DFT results

## CuMg₃Sr in Pm3̄m
r²SCAN results
nearest neighbours (Mg–Cu): 2.52 Å
nearest neighbours (Sr–Mg): 3.57 Å